Relaxed structures from a DFT study of Ru substituting for Al at the coincidence interface of RhAl(110) with O-terminated α-quartz SiO2(0001)

They can include metastable forms and reference structures, such as a clean host or a free molecule. Learned potentials proposed many of the starting structures, and made any amorphous part.

A periodic cell (Al60O72Rh61RuSi30), relaxed in r2SCAN with the first 38 atoms held:
224
Lattice="0 8.4245 0 -14.8926 0 0 0.5693 0.2004 23.4122" pbc="T T T"
Al -10.177 3.389 0.026
Al -4.3 7.672 0.021
Rh -2.67 1.131 0.125
Al -13.15 7.569 0.123
Rh -14.691 1.071 0.217
Rh -8.863 1.084 0.192
Rh -11.723 1.167 0.22
Rh -5.828 1.233 0.186
Rh -11.788 5.259 0.218
Rh -14.634 5.407 0.199
Rh -8.808 5.444 0.193
Rh -5.75 5.397 0.224
Rh -2.781 5.425 0.198
Si -7.641 7.001 20.704
Si -2.621 7.114 20.727
Si -10.2 2.523 20.787
Si -0.187 2.791 20.788
Si -5.125 2.963 20.756
Si -12.622 6.789 20.821
O -1.437 8.027 21.31
O -3.936 3.695 21.536
O -11.61 2.44 21.59
O -14.025 6.661 21.62
O -8.972 6.839 21.62
O -6.437 7.47 21.654
O -1.427 2.673 21.831
O -6.325 2.757 21.832
O -9.073 2.814 21.922
O -14.063 3.468 21.922
O -3.625 6.866 21.979
O -11.574 7.216 22.04
Al -0.347 7.653 22.608
Al -12.498 3.417 22.828
Al -9.851 7.687 22.899
Al -3.614 3.521 23.243
Al -6.742 3.625 23.315
Al -0.682 3.595 23.274
Al -6.664 7.776 23.361
Al -1.283 1.241 2.146
Al -7.275 1.261 2.137
Al -4.253 1.269 2.084
Rh -2.765 3.34 2.111
Rh -14.686 3.366 2.129
Al -7.252 5.485 2.131
Al -1.293 5.472 2.117
Al -13.201 1.261 2.173
Al -10.225 1.251 2.177
Rh -11.704 3.348 2.187
Rh -8.716 3.376 2.159
Rh -5.754 3.372 2.155
Al -13.195 5.452 2.195
Al -10.229 5.479 2.169
Al -4.26 5.469 2.153
Rh -14.699 7.542 2.192
Rh -11.68 7.568 2.186
Rh -8.729 7.582 2.186
Rh -5.753 7.597 2.16
Rh -2.785 7.597 2.164
Al -13.194 3.362 4.222
Al -10.221 3.373 4.228
Al -7.229 3.377 4.224
Al -4.261 3.364 4.194
Al -1.274 3.364 4.181
Rh -2.772 5.465 4.241
Al -13.193 7.576 4.217
Al -7.251 7.589 4.219
Al -4.252 7.591 4.208
Al -1.291 7.573 4.224
Rh -14.684 1.256 4.259
Rh -11.703 1.265 4.29
Rh -8.728 1.287 4.281
Rh -5.752 1.269 4.252
Rh -2.774 1.276 4.252
Rh -14.687 5.471 4.273
Rh -11.7 5.48 4.287
Rh -8.722 5.48 4.279
Rh -5.751 5.49 4.264
Al -10.201 7.583 4.254
Rh -14.678 3.368 6.311
Rh -11.699 3.38 6.344
Rh -8.727 3.39 6.343
Rh -5.75 3.381 6.33
Rh -2.769 3.374 6.295
Rh -14.675 7.584 6.326
Rh -11.704 7.591 6.346
Rh -5.76 7.593 6.324
Rh -2.773 7.58 6.31
Al -13.189 1.262 6.385
Al -10.208 1.274 6.401
Al -7.235 1.273 6.385
Al -4.267 1.267 6.363
Al -1.282 1.258 6.361
Al -13.187 5.48 6.387
Al -10.208 5.484 6.399
Al -7.236 5.49 6.39
Al -4.259 5.482 6.366
Al -1.276 5.479 6.356
Rh -8.718 7.6 6.351
Rh -14.661 1.245 8.441
Rh -2.768 1.242 8.401
Rh -11.694 1.282 8.443
Rh -5.751 1.26 8.441
Al -1.268 3.343 8.374
Al -13.197 3.377 8.433
Al -7.252 3.379 8.433
Al -4.276 3.395 8.406
Rh -14.677 5.486 8.415
Rh -2.768 5.478 8.395
Al -4.316 7.568 8.418
Al -1.235 7.597 8.44
Rh -8.722 1.274 8.456
Al -10.205 3.386 8.488
Rh -11.698 5.472 8.46
Rh -8.706 5.509 8.452
Rh -5.754 5.507 8.471
Al -13.2 7.577 8.48
Al -10.227 7.592 8.451
Al -7.221 7.617 8.512
Rh -2.795 3.384 10.325
Rh 0.139 3.419 10.34
Rh -11.752 3.282 10.407
Rh -8.692 3.344 10.404
Rh -5.731 3.288 10.394
Rh -8.76 7.537 10.408
Rh -2.775 7.51 10.354
Rh -11.733 7.554 10.399
Rh 0.187 7.427 10.502
Rh -5.697 7.677 10.549
Al -13.286 1.238 10.711
Rh -1.358 1.247 10.715
Al -10.238 1.317 10.698
Al -4.105 1.251 10.708
Al -7.175 5.576 10.674
Al -13.194 5.442 10.765
Al -1.358 5.393 10.822
Al -10.163 5.466 10.764
Ru -4.178 5.479 10.806
Al -7.183 1.28 10.938
O -9.83 0.309 12.125
O -12.617 4.49 12.185
O -7.125 4.65 12.205
O -13.409 1.509 12.434
O -10.351 5.669 12.504
O -4.082 1.449 12.558
Al -1.771 7.468 12.567
O -7.58 1.459 12.659
Al -4.019 3.289 12.684
O -1.424 5.657 12.7
O -4.616 5.074 12.799
O -5.457 7.635 12.765
O -0.197 8.006 13.002
Si -8.761 0.59 13.335
Si -11.464 4.828 13.302
Si -6.111 4.779 13.44
Si -4.504 0.195 13.522
Si -13.961 0.576 13.605
O -2.544 3.378 13.554
O -10.74 3.517 13.926
Si -1.627 4.609 13.946
O -8.154 7.641 13.938
O -5.508 3.29 14.007
O -2.997 7.825 13.982
O -12.748 8.125 14.236
O -0.23 4.021 14.497
O -12.201 5.569 14.537
O -9.553 1.291 14.563
O -6.825 5.49 14.691
O 0.236 1.409 14.803
O -4.939 0.916 14.911
O -2.314 5.516 15.105
Si -10.293 2.587 15.159
Si -7.738 6.757 15.204
Si -12.652 6.91 15.293
Si -5.376 2.392 15.404
Si -0.185 2.768 15.532
Si -2.791 6.995 15.469
O -11.619 2.215 16.011
O -9.095 6.343 15.989
O -14.104 6.738 15.996
O -6.814 2.373 16.071
O -4.226 6.957 16.14
O -1.64 2.572 16.199
O -9.263 3.295 16.2
O -4.244 3.056 16.34
O -6.8 7.53 16.273
O -11.572 7.222 16.446
O -1.653 7.693 16.362
O -14.019 3.128 16.683
Si -7.925 3.012 17.056
Si -10.115 6.982 17.078
Si -0.272 7.221 17.106
Si -5.454 7.339 17.135
Si -12.533 2.811 17.196
Si -2.858 2.922 17.187
O -7.4 4.41 17.648
O -9.612 8.423 17.595
O -11.948 4.19 17.784
O -5.15 0.315 17.874
O 0.272 8.488 17.948
O -2.554 4.3 17.977
O -0.544 5.984 18.1
O -5.557 6.141 18.201
O -2.985 1.732 18.262
O -8.126 1.995 18.288
O -12.598 1.722 18.385
O -10.209 6.018 18.381
Si -8.866 0.682 18.849
Si -6.462 4.968 18.84
Si -4.048 0.752 18.981
Si -11.116 4.842 18.998
Si -1.429 4.936 18.953
Si -13.619 0.679 19.056
O -5.543 3.784 19.419
O -0.462 3.772 19.542
O -3.301 7.837 19.457
O -7.828 8.068 19.495
O -10.199 3.734 19.711
O -12.716 7.941 19.711
O -9.909 1.136 20.008
O -7.357 5.554 20.038
O -12.143 5.425 20.119
O 0.43 1.424 20.218
O -4.717 1.478 20.24
O -2.104 5.677 20.201

A periodic cell (Al60O72Rh61RuSi30), relaxed in r2SCAN with the first 38 atoms held:
224
Lattice="0 8.4245 0 -14.8926 0 0 0.5693 0.2004 23.4122" pbc="T T T"
Al -10.177 3.389 0.026
Al -4.3 7.672 0.021
Rh -2.67 1.131 0.125
Al -13.15 7.569 0.123
Rh -14.691 1.071 0.217
Rh -8.863 1.084 0.192
Rh -11.723 1.167 0.22
Rh -5.828 1.233 0.186
Rh -11.788 5.259 0.218
Rh -14.634 5.407 0.199
Rh -8.808 5.444 0.193
Rh -5.75 5.397 0.224
Rh -2.781 5.425 0.198
Si -7.641 7.001 20.704
Si -2.621 7.114 20.727
Si -10.2 2.523 20.787
Si -0.187 2.791 20.788
Si -5.125 2.963 20.756
Si -12.622 6.789 20.821
O -1.437 8.027 21.31
O -3.936 3.695 21.536
O -11.61 2.44 21.59
O -14.025 6.661 21.62
O -8.972 6.839 21.62
O -6.437 7.47 21.654
O -1.427 2.673 21.831
O -6.325 2.757 21.832
O -9.073 2.814 21.922
O -14.063 3.468 21.922
O -3.625 6.866 21.979
O -11.574 7.216 22.04
Al -0.347 7.653 22.608
Al -12.498 3.417 22.828
Al -9.851 7.687 22.899
Al -3.614 3.521 23.243
Al -6.742 3.625 23.315
Al -0.682 3.595 23.274
Al -6.664 7.776 23.361
Al -1.291 1.237 2.14
Al -7.279 1.258 2.139
Al -4.262 1.267 2.081
Rh -2.776 3.337 2.109
Rh -14.694 3.364 2.124
Al -7.256 5.482 2.132
Al -1.3 5.468 2.115
Al -10.225 1.247 2.175
Al -13.204 1.258 2.166
Rh -11.707 3.344 2.183
Rh -8.719 3.373 2.161
Rh -5.763 3.37 2.159
Al -13.2 5.447 2.193
Al -10.231 5.475 2.169
Al -4.268 5.466 2.153
Rh -14.708 7.537 2.182
Rh -11.682 7.563 2.183
Rh -8.731 7.579 2.188
Rh -5.761 7.595 2.163
Rh -2.797 7.594 2.162
Rh -14.695 1.247 4.237
Rh -2.796 1.271 4.243
Al -13.203 3.357 4.21
Al -10.224 3.367 4.225
Al -7.238 3.372 4.235
Al -4.28 3.363 4.197
Al -1.29 3.361 4.173
Rh -2.787 5.459 4.237
Al -13.201 7.568 4.203
Al -7.258 7.584 4.229
Al -4.269 7.583 4.211
Al -1.309 7.566 4.213
Rh -11.706 1.257 4.281
Rh -8.734 1.28 4.285
Rh -5.762 1.266 4.26
Rh -14.701 5.468 4.264
Rh -11.707 5.472 4.283
Rh -8.729 5.473 4.283
Rh -5.764 5.487 4.27
Al -10.203 7.575 4.252
Al -13.198 1.26 6.347
Al -1.312 1.252 6.313
Rh -14.7 3.361 6.277
Rh -11.706 3.371 6.335
Rh -5.765 3.376 6.349
Rh -2.798 3.369 6.293
Rh -14.694 7.578 6.3
Rh -11.717 7.58 6.336
Rh -5.77 7.587 6.344
Rh -2.795 7.568 6.306
Al -10.215 1.264 6.398
Al -7.245 1.265 6.399
Al -4.284 1.259 6.375
Rh -8.738 3.383 6.353
Al -13.203 5.469 6.375
Al -10.222 5.474 6.399
Al -7.246 5.483 6.402
Al -4.277 5.473 6.372
Al -1.306 5.468 6.356
Rh -8.729 7.588 6.36
Al -1.313 3.352 8.341
Rh -2.765 1.229 8.377
Rh -11.728 1.281 8.438
Rh 0.187 1.26 8.366
Al -13.212 3.356 8.398
Al -4.274 3.358 8.445
Rh -2.801 5.47 8.404
Rh 0.193 5.462 8.388
Al -13.224 7.592 8.417
Al -1.265 7.573 8.401
Rh -8.74 1.262 8.457
Rh -5.755 1.256 8.463
Al -10.236 3.369 8.493
Al -7.267 3.37 8.457
Rh -11.714 5.453 8.468
Rh -8.733 5.497 8.459
Rh -5.762 5.491 8.481
Al -10.251 7.586 8.45
Al -7.229 7.603 8.533
Al -4.311 7.577 8.458
Rh 0.111 3.42 10.291
Rh -11.819 3.244 10.42
Rh -8.751 3.319 10.406
Rh -5.75 3.293 10.421
Rh -2.772 3.384 10.366
Rh 0.197 7.384 10.418
Rh -8.802 7.538 10.415
Rh -2.714 7.497 10.368
Rh -11.822 7.557 10.367
Rh -5.7 7.589 10.557
Ru -13.445 1.199 10.732
Al -4.095 1.214 10.682
Rh -1.147 1.199 10.684
Al -10.336 1.273 10.726
Al -7.278 5.557 10.662
Al -13.221 5.413 10.785
Al -10.216 5.469 10.757
Al -7.198 1.254 10.924
Al -1.333 5.387 10.851
Al -4.238 5.5 10.858
O -9.847 0.296 12.142
O -12.622 4.454 12.188
O -7.076 4.638 12.183
O -4.072 1.402 12.532
O -10.365 5.646 12.502
O -13.5 1.536 12.61
O -7.593 1.452 12.644
Al -3.986 3.236 12.65
Al -1.7 7.467 12.595
O -4.575 5.075 12.667
O -1.404 5.631 12.707
O -5.475 7.603 12.787
Si -8.767 0.584 13.338
Si -11.467 4.796 13.306
Si -6.046 4.807 13.4
O -0.299 8.006 13.393
Si -4.498 0.163 13.518
O -2.535 3.358 13.556
Si -13.984 0.548 13.789
O -10.731 3.486 13.913
O -8.152 7.634 13.932
O -5.435 3.325 13.981
Si -1.613 4.585 13.957
O -3.017 7.789 13.98
O -12.71 8.093 14.286
O -0.215 4.002 14.508
O -12.201 5.525 14.548
O -9.551 1.275 14.578
O -6.76 5.511 14.655
O -4.929 0.93 14.889
O -14.496 1.437 15.035
O -2.311 5.495 15.107
Si -10.295 2.575 15.166
Si -7.698 6.757 15.189
Si -12.623 6.864 15.326
Si -5.347 2.409 15.38
Si -2.771 6.984 15.466
Si -0.138 2.819 15.62
O -11.629 2.237 16.02
O -6.796 2.412 16.026
O -9.037 6.322 15.997
O -14.063 6.702 16.05
O -1.609 2.603 16.244
O -9.256 3.288 16.196
O -4.197 6.955 16.161
O -4.224 3.057 16.336
O -6.765 7.54 16.253
O -1.628 7.68 16.355
O -11.525 7.158 16.465
O -14 3.276 16.764
Si -7.907 3.016 17.036
Si -10.058 6.964 17.085
Si -0.256 7.218 17.119
Si -5.434 7.342 17.136
Si -12.517 2.854 17.219
Si -2.851 2.936 17.204
O -7.391 4.412 17.642
O -9.58 8.424 17.576
O -11.864 4.208 17.789
O -5.143 0.322 17.874
O -2.568 4.316 17.997
O 0.279 8.494 17.955
O -0.55 5.999 18.13
O -5.558 6.148 18.205
O -2.982 1.742 18.275
O -8.091 1.989 18.264
O -12.604 1.748 18.392
O -10.139 6.034 18.415
Si -8.848 0.689 18.835
Si -6.459 4.971 18.839
Si -4.044 0.755 18.985
Si -11.066 4.865 19.016
Si -1.433 4.942 18.967
Si -13.613 0.689 19.06
O -5.542 3.786 19.42
O -0.467 3.772 19.545
O -3.298 7.837 19.456
O -7.822 8.075 19.501
O -10.167 3.753 19.74
O -12.71 7.95 19.718
O -9.902 1.152 19.982
O -7.355 5.555 20.037
O -12.125 5.436 20.115
O 0.432 1.423 20.225
O -4.717 1.476 20.245
O -2.105 5.672 20.222

A periodic cell (Al60O72Rh61RuSi30), relaxed in r2SCAN with the first 38 atoms held:
224
Lattice="0 8.4245 0 -14.8926 0 0 0.5693 0.2004 23.4122" pbc="T T T"
Al -10.177 3.389 0.026
Al -4.3 7.672 0.021
Rh -2.67 1.131 0.125
Al -13.15 7.569 0.123
Rh -14.691 1.071 0.217
Rh -8.863 1.084 0.192
Rh -11.723 1.167 0.22
Rh -5.828 1.233 0.186
Rh -11.788 5.259 0.218
Rh -14.634 5.407 0.199
Rh -8.808 5.444 0.193
Rh -5.75 5.397 0.224
Rh -2.781 5.425 0.198
Si -7.641 7.001 20.704
Si -2.621 7.114 20.727
Si -10.2 2.523 20.787
Si -0.187 2.791 20.788
Si -5.125 2.963 20.756
Si -12.622 6.789 20.821
O -1.437 8.027 21.31
O -3.936 3.695 21.536
O -11.61 2.44 21.59
O -14.025 6.661 21.62
O -8.972 6.839 21.62
O -6.437 7.47 21.654
O -1.427 2.673 21.831
O -6.325 2.757 21.832
O -9.073 2.814 21.922
O -14.063 3.468 21.922
O -3.625 6.866 21.979
O -11.574 7.216 22.04
Al -0.347 7.653 22.608
Al -12.498 3.417 22.828
Al -9.851 7.687 22.899
Al -3.614 3.521 23.243
Al -6.742 3.625 23.315
Al -0.682 3.595 23.274
Al -6.664 7.776 23.361
Al -1.292 1.238 2.142
Al -7.281 1.26 2.138
Al -4.261 1.268 2.083
Rh -2.776 3.337 2.108
Rh -14.695 3.362 2.126
Al -7.258 5.483 2.131
Al -1.299 5.468 2.115
Al -10.228 1.248 2.176
Al -13.205 1.258 2.171
Rh -11.71 3.343 2.185
Rh -8.723 3.374 2.161
Rh -5.765 3.37 2.156
Al -13.201 5.447 2.193
Al -10.234 5.476 2.169
Al -4.269 5.467 2.151
Rh -14.708 7.54 2.185
Rh -11.684 7.564 2.184
Rh -8.734 7.58 2.187
Rh -5.763 7.596 2.16
Rh -2.797 7.594 2.161
Rh -14.697 1.25 4.248
Rh -2.791 1.273 4.244
Al -13.207 3.356 4.215
Al -10.23 3.368 4.227
Al -7.24 3.374 4.231
Al -4.28 3.362 4.194
Al -1.291 3.36 4.177
Rh -2.79 5.461 4.234
Al -13.204 7.571 4.206
Al -7.261 7.587 4.225
Al -4.272 7.588 4.206
Al -1.31 7.569 4.213
Rh -11.711 1.257 4.289
Rh -8.737 1.283 4.285
Rh -5.765 1.268 4.256
Rh -14.703 5.465 4.263
Rh -11.711 5.475 4.283
Rh -8.733 5.475 4.283
Rh -5.768 5.489 4.266
Al -10.207 7.577 4.252
Al -1.3 1.255 6.344
Rh -14.701 3.362 6.294
Rh -11.713 3.373 6.338
Rh -5.769 3.381 6.343
Rh -2.8 3.364 6.288
Al -1.319 5.469 6.342
Rh -14.697 7.575 6.303
Rh -11.718 7.579 6.338
Rh -5.775 7.591 6.337
Rh -2.8 7.58 6.296
Al -13.203 1.258 6.37
Al -10.22 1.269 6.405
Al -7.246 1.269 6.396
Al -4.292 1.264 6.365
Rh -8.741 3.384 6.351
Al -13.21 5.468 6.377
Al -10.225 5.476 6.397
Al -7.251 5.488 6.401
Al -4.283 5.477 6.363
Rh -8.732 7.594 6.356
Rh -2.792 1.237 8.38
Rh -14.687 1.253 8.408
Rh -11.717 1.284 8.437
Al -1.319 3.339 8.354
Al -13.209 3.387 8.416
Al -4.281 3.372 8.438
Rh -2.804 5.477 8.372
Rh 0.171 5.467 8.393
Al -13.228 7.56 8.418
Al -10.243 7.598 8.443
Al -4.322 7.577 8.448
Al -1.28 7.591 8.387
Rh -8.732 1.267 8.465
Rh -5.762 1.261 8.461
Al -10.228 3.373 8.491
Al -7.266 3.379 8.452
Rh -11.722 5.467 8.469
Rh -8.74 5.505 8.454
Rh -5.769 5.497 8.475
Al -7.233 7.606 8.533
Rh 0.109 3.382 10.303
Rh -11.793 3.271 10.435
Rh -8.732 3.34 10.406
Rh -5.749 3.302 10.419
Rh -2.796 3.458 10.367
Rh -8.81 7.537 10.416
Rh -2.732 7.471 10.353
Rh 0.166 7.486 10.405
Rh -11.794 7.574 10.357
Rh -5.706 7.607 10.555
Al -4.069 1.228 10.689
Al -10.281 1.302 10.717
Rh -1.306 1.261 10.676
Al -7.274 5.569 10.662
Al -13.345 1.24 10.754
Ru -13.291 5.447 10.761
Al -1.273 5.415 10.838
Al -10.236 5.457 10.762
Al -7.194 1.266 10.925
Al -4.257 5.521 10.872
O -9.836 0.319 12.143
O -12.591 4.276 12.223
O -7.089 4.659 12.192
O -13.416 1.38 12.478
O -4.075 1.422 12.537
O -10.434 5.699 12.493
O -7.578 1.458 12.649
Al -1.705 7.513 12.581
Al -4.004 3.254 12.654
O -4.587 5.093 12.678
O -1.416 5.667 12.686
O -5.476 7.617 12.783
Si -8.757 0.596 13.342
Si -11.467 4.791 13.32
Si -6.057 4.819 13.409
O -0.269 7.989 13.36
Si -4.502 0.178 13.517
O -2.525 3.383 13.514
Si -13.945 0.54 13.727
O -10.654 3.54 13.946
Si -1.619 4.619 13.932
O -8.153 7.64 13.936
O -5.442 3.337 13.986
O -3.015 7.817 13.978
O -12.701 8.095 14.311
O -0.223 4.049 14.499
O -12.25 5.511 14.536
O -9.534 1.29 14.585
O -6.763 5.521 14.668
O -4.94 0.937 14.888
O -14.483 1.492 14.917
O -2.336 5.508 15.085
Si -10.274 2.587 15.183
Si -7.701 6.767 15.197
Si -12.637 6.854 15.329
Si -5.347 2.417 15.383
Si -2.779 6.997 15.458
Si -0.135 2.833 15.573
O -11.626 2.249 16.006
O -6.791 2.42 16.039
O -9.039 6.325 16.002
O -14.075 6.697 16.055
O -1.602 2.59 16.208
O -9.254 3.283 16.238
O -4.205 6.968 16.153
O -4.212 3.058 16.327
O -6.773 7.552 16.264
O -1.633 7.681 16.354
O -11.531 7.126 16.467
O -14.004 3.258 16.737
Si -7.896 3.014 17.06
Si -10.065 6.959 17.09
Si -0.263 7.222 17.121
Si -5.435 7.352 17.138
Si -12.521 2.853 17.206
Si -2.832 2.929 17.184
O -9.594 8.424 17.58
O -7.385 4.415 17.655
O -11.88 4.208 17.788
O -5.138 0.33 17.874
O 0.276 8.502 17.947
O -2.546 4.309 17.977
O -0.551 6.01 18.141
O -5.554 6.157 18.208
O -2.968 1.739 18.261
O -8.076 1.979 18.28
O -12.604 1.745 18.38
O -10.139 6.027 18.418
Si -8.852 0.684 18.837
Si -6.45 4.977 18.845
Si -4.033 0.761 18.979
Si -11.073 4.86 19.013
Si -1.431 4.942 18.965
Si -13.613 0.69 19.054
O -5.532 3.79 19.421
O -0.464 3.776 19.548
O -3.293 7.842 19.455
O -7.827 8.064 19.495
O -10.172 3.747 19.733
O -12.715 7.949 19.715
O -9.902 1.149 19.987
O -7.348 5.553 20.046
O -12.125 5.435 20.117
O 0.434 1.426 20.221
O -4.707 1.482 20.239
O -2.117 5.668 20.217

A periodic cell (Al60O72Rh61RuSi30), relaxed in r2SCAN with the first 38 atoms held:
224
Lattice="0 8.4245 0 -14.8926 0 0 0.5693 0.2004 23.4122" pbc="T T T"
Al -10.177 3.389 0.026
Al -4.3 7.672 0.021
Rh -2.67 1.131 0.125
Al -13.15 7.569 0.123
Rh -14.691 1.071 0.217
Rh -8.863 1.084 0.192
Rh -11.723 1.167 0.22
Rh -5.828 1.233 0.186
Rh -11.788 5.259 0.218
Rh -14.634 5.407 0.199
Rh -8.808 5.444 0.193
Rh -5.75 5.397 0.224
Rh -2.781 5.425 0.198
Si -7.641 7.001 20.704
Si -2.621 7.114 20.727
Si -10.2 2.523 20.787
Si -0.187 2.791 20.788
Si -5.125 2.963 20.756
Si -12.622 6.789 20.821
O -1.437 8.027 21.31
O -3.936 3.695 21.536
O -11.61 2.44 21.59
O -14.025 6.661 21.62
O -8.972 6.839 21.62
O -6.437 7.47 21.654
O -1.427 2.673 21.831
O -6.325 2.757 21.832
O -9.073 2.814 21.922
O -14.063 3.468 21.922
O -3.625 6.866 21.979
O -11.574 7.216 22.04
Al -0.347 7.653 22.608
Al -12.498 3.417 22.828
Al -9.851 7.687 22.899
Al -3.614 3.521 23.243
Al -6.742 3.625 23.315
Al -0.682 3.595 23.274
Al -6.664 7.776 23.361
Al -1.286 1.239 2.143
Al -7.277 1.26 2.136
Al -4.255 1.268 2.083
Rh -2.769 3.339 2.108
Rh -14.69 3.364 2.127
Al -7.253 5.484 2.13
Al -1.295 5.47 2.116
Al -10.225 1.249 2.175
Al -13.202 1.259 2.17
Rh -11.706 3.346 2.183
Rh -8.717 3.375 2.159
Rh -5.757 3.371 2.156
Al -13.198 5.45 2.194
Al -10.23 5.478 2.168
Al -4.262 5.468 2.153
Rh -14.702 7.54 2.188
Rh -11.68 7.566 2.183
Rh -8.729 7.581 2.187
Rh -5.756 7.598 2.163
Rh -2.789 7.595 2.163
Rh -2.779 1.274 4.246
Al -13.197 3.36 4.214
Al -10.225 3.371 4.222
Al -7.234 3.377 4.224
Al -4.265 3.364 4.193
Al -1.28 3.363 4.177
Rh -2.776 5.463 4.242
Al -13.195 7.573 4.209
Al -7.253 7.588 4.223
Al -4.257 7.589 4.209
Al -1.297 7.571 4.221
Rh -14.686 1.252 4.251
Rh -11.704 1.262 4.285
Rh -8.73 1.285 4.281
Rh -5.756 1.269 4.256
Rh -14.693 5.468 4.27
Rh -11.704 5.478 4.283
Rh -8.725 5.478 4.278
Rh -5.757 5.491 4.268
Al -10.202 7.58 4.252
Al -1.282 1.254 6.346
Rh -14.682 3.364 6.3
Rh -11.703 3.378 6.337
Rh -8.735 3.388 6.341
Rh -5.761 3.383 6.332
Rh -2.777 3.364 6.287
Rh -14.678 7.579 6.318
Rh -11.71 7.587 6.34
Rh -5.762 7.592 6.34
Rh -2.782 7.581 6.308
Al -13.19 1.259 6.372
Al -10.212 1.27 6.399
Al -7.24 1.27 6.389
Al -4.277 1.264 6.358
Al -13.194 5.476 6.383
Al -10.216 5.482 6.392
Al -7.24 5.491 6.397
Al -4.264 5.48 6.364
Al -1.29 5.474 6.361
Rh -8.721 7.596 6.353
Rh -14.661 1.244 8.423
Rh -2.775 1.247 8.377
Rh -11.702 1.278 8.435
Al -1.259 3.339 8.363
Al -13.2 3.374 8.42
Al -7.278 3.379 8.428
Al -4.284 3.375 8.389
Rh -14.681 5.478 8.417
Rh -8.725 5.508 8.447
Rh -2.775 5.457 8.369
Al -10.24 7.591 8.442
Al -4.31 7.577 8.436
Al -1.234 7.593 8.416
Rh -8.725 1.267 8.46
Rh -5.755 1.277 8.459
Al -10.219 3.38 8.483
Rh -11.706 5.468 8.456
Rh -5.757 5.484 8.486
Al -13.206 7.573 8.473
Al -7.221 7.607 8.52
Rh -2.811 3.444 10.318
Rh 0.144 3.386 10.335
Rh -2.714 7.432 10.342
Rh -11.774 3.275 10.405
Rh -5.742 3.31 10.423
Rh -8.716 3.353 10.401
Rh -11.744 7.545 10.394
Rh -8.787 7.539 10.403
Rh 0.175 7.432 10.485
Rh -5.698 7.615 10.546
Al -13.298 1.218 10.732
Al -4.058 1.178 10.658
Rh -1.329 1.24 10.666
Al -10.262 1.318 10.684
Al -7.262 5.579 10.665
Al -13.206 5.438 10.774
Al -1.302 5.363 10.843
Al -10.188 5.463 10.772
Al -7.183 1.265 10.908
Al -4.252 5.574 10.965
O -9.856 0.314 12.108
O -12.631 4.477 12.187
O -7.03 4.664 12.172
Ru -4.073 3.197 12.426
O -3.764 1.199 12.457
O -13.441 1.467 12.452
O -10.379 5.675 12.509
O -7.618 1.49 12.61
Al -1.774 7.395 12.589
O -1.462 5.571 12.715
O -4.562 5.222 12.751
O -5.5 7.674 12.783
O -0.223 7.954 13.064
Si -8.778 0.61 13.309
Si -11.481 4.819 13.31
Si -6.04 4.835 13.434
Si -4.445 0.156 13.509
Si -13.978 0.531 13.63
O -2.618 3.302 13.709
O -10.74 3.516 13.924
O -8.164 7.673 13.916
Si -1.67 4.547 13.987
O -2.997 7.724 14.003
O -5.558 3.395 14.096
O -12.742 8.091 14.234
O -9.562 1.295 14.545
O -0.25 3.957 14.484
O -12.221 5.539 14.553
O -6.793 5.579 14.643
O -4.869 0.985 14.834
O 0.257 1.364 14.849
Si -10.277 2.594 15.159
O -2.278 5.483 15.167
Si -7.722 6.806 15.185
Si -12.652 6.889 15.305
Si -5.338 2.427 15.403
Si -2.785 6.955 15.506
Si -0.175 2.734 15.55
O -11.587 2.22 16.03
O -9.068 6.366 15.981
O -14.101 6.731 16.015
O -6.762 2.315 16.112
O -9.215 3.29 16.173
O -4.231 6.948 16.153
O -1.609 2.539 16.256
O -6.791 7.58 16.262
O -4.221 3.055 16.379
O -11.56 7.201 16.446
O -1.659 7.681 16.394
O -13.994 3.139 16.674
Si -7.89 2.993 17.048
Si -10.097 6.982 17.074
Si -0.265 7.227 17.122
Si -5.457 7.357 17.137
Si -12.516 2.819 17.201
Si -2.837 2.922 17.216
O -7.376 4.4 17.635
O -9.613 8.428 17.596
O -11.931 4.201 17.783
O -5.129 0.331 17.868
O 0.283 8.504 17.945
O -2.533 4.314 17.983
O -0.521 6.002 18.137
O -5.579 6.167 18.21
O -2.967 1.751 18.314
O -8.134 2.003 18.296
O -12.592 1.737 18.397
O -10.183 6.017 18.378
Si -6.462 4.972 18.838
Si -8.868 0.685 18.85
Si -4.041 0.758 18.991
Si -11.1 4.849 18.998
Si -1.415 4.945 18.965
Si -13.612 0.688 19.06
O -5.536 3.796 19.426
O -0.45 3.776 19.546
O -3.304 7.834 19.46
O -7.829 8.071 19.499
O -10.194 3.737 19.717
O -12.715 7.945 19.715
O -9.911 1.134 20.012
O -7.365 5.553 20.036
O -12.132 5.432 20.117
O 0.432 1.423 20.225
O -4.728 1.473 20.249
O -2.099 5.674 20.216
